First-principles data

RhCo2 (space group P-3m1) was studied in PBE, where its density of states within about 0.2 eV of the Fermi level equals 1.253 states/eV per atom, its mean Fermi velocity equals 3.158 10⁵ m/s, its spin polarisation near the Fermi level equals -46.04 % and its largest spin moment on one atom equals 1.810 μB.